Simulation summary

[MACE-MPA-0 (machine-learned potential)] W₂CoAg (Pmmm): softest optical mode frequency at q = 0 (negative if unstable) = 48.56 cm-1
[DFT-LDA] ZrSnSe₄ (P-3m1), fixed ZrSnS₄ cell: softest optical mode frequency at q = 0 (negative if unstable) = 46.43 cm-1
[DFT (PBEsol)] Al2S3 (R3): softest optical mode frequency at q = 0 (negative if unstable) = 78.53 cm-1, orientationally averaged electronic relative permittivity εr,∞ = 5.333, long-wavelength index of refraction (isotropic average) = 2.309, extraordinary minus ordinary refractive index = 0.045
[MACE-MPA-0+D3(BJ) (machine-learned potential)] YScGaN3 (Imm2): softest optical mode frequency at q = 0 (negative if unstable) = -157.8 cm-1
[MACE-MPA-0 (machine-learned potential)] SnSi₄C₃Ge₂ (P3m1): softest optical mode frequency at q = 0 (negative if unstable) = 19.12 cm-1
[MACE-MPA-0 (machine-learned potential)] ZrNiSi₂ (Pmn2₁): softest optical mode frequency at q = 0 (negative if unstable) = 109.0 cm-1
[WC] hcp Ru (P63/mmc): softest optical mode frequency at q = 0 (negative if unstable) = 201.0 cm-1
[DFT (r2SCAN)] AlB2-type ScB2 (P6/mmm), -1% uniaxial strain along [1-100]: softest optical mode frequency at q = 0 (negative if unstable) = 418.7 cm-1